{"formula": "MnFe2PtNi4", "sg": "Amm2", "xc": "DFT-PBEsol", "mixing energy relative to Mn3PtNi4 and Fe3PtNi4 in the Cmmm structure [meV per atom]": 5.559, "ν_VRH": 0.298, "vL (polycrystal) [km/s]": 5.622, "polycrystalline transverse sound velocity [km/s]": 3.016, "Debye temperature ΘD from the average sound velocity [K]": 444.1}
{"formula": "VMoS3Se", "case": "iodine atom occupying a sulfur lattice site (site 2 of 3) in a sheet, 8.33% I", "xc": "DFT (r2SCAN)", "remark": "doubtful", "E_vac − EF [eV]": 5.98}
{"formula": "Ca3Au2Zn9", "sg": "C2/m", "case": "neutral Au-on-Ca antisite (next to 2 Au and 14 Zn), 28-atom cell, from the pure elements", "xc": "MS-B86bl", "remark": "doubtful: it includes the strain energy of another functional's geometry", "formation enthalpy [eV]": 1.45}
{"formula": "orthorhombic Ga3AuV12", "sg": "No. 47", "case": "neutral missing gallium atom (site 2 of 2), 32-atom cell", "xc": "DFT (r2SCAN)", "electronic density of states near the Fermi level (within about 0.4 eV) [states/eV per atom]": 1.210}